amorphous InGaZnO<sub>4</sub> with a low mass density of 4.75 g cm⁻³, O atom (bonded to 2 Ga and 1 Zn; 3.61 Å from the defect) at an O vacancy holding one H (charge -1; as H on metal; the missing O was bonded to 2 In and 1 Zn; nearest metals In at 2.1 Å, In at 2.1 Å, Zn at 2.2 Å, Zn at 2.7 Å and Zn at 3.6 Å); LAK on r2SCAN geometries (remark: such values missed their lab check; a learned potential made the glass; metals trap two of the electrons, and in HSE06 such forms are almost never as stable as charge +1); oxygen-17 quadrupolar coupling C_Q: -4.55 MHz